Computed values

We ran HSE06 ΔSCF on a Si atom (bonded to 1 H at 1.46 Å, 1 O at 1.66 Å and 2 Si at 2.37 to 2.38 Å; bonded to the added H; 2.6 Å into the Si from the interface) at a regular Si-Si bond with added H and Cl (charge 0; 1.0 Å into the Si from the interface) in a stack of Si(001) with an overlayer of SiO2 (model 2) (remark: atoms' shifts narrowly missed their lab check; one small model of the interface; the frozen core made Si's shifts 12% too large in test molecules) and found that its binding-energy shift of the Si 2p photoemission line from its mean position in the defect-free Si interior is 1.01 eV.

We ran r²SCAN ΔSCF on HSE06 geometries on a Si atom (bonded to 4 O at 1.58 to 1.75 Å; 2.6 Å from the defect's centre; 1.2 Å into the amorphous SiO2 from the interface) at an O vacancy (charge +2; 2.7 Å into the amorphous SiO2 from the interface) in a stack of SiO2 on Si3N4 (remark: atoms' shifts narrowly missed their lab check; one small model of the interface; a final state kept from drawing electrons into an empty level; the frozen core made Si's shifts 12% too large in test molecules) and found that its Si 2p chemical shift relative to the same atom in the absence of the defect is 1.93 eV.